Cs2MgBeAs2 in Ibam; r2SCAN+rVV10; magnetic moment per atom 0.0 Bohr magnetons per atom
Y3IrC in Pnma, helium in an interstitial position (He_{i}); r²SCAN; change in total magnetic moment of the cell on adding one He atom 0.00 μ_B
orthorhombic perovskite GdRhO3; BEEF-vdW; mass density 8.39 g/cc
KMnSe2 in I-4m2; r²SCAN; mass density 3.92 g/cc; energy above the convex hull of competing phases 115 meV/atom; atomization energy per atom 3.26 eV atom⁻¹; electronic DOS g(EF) 0.40 per eV per atom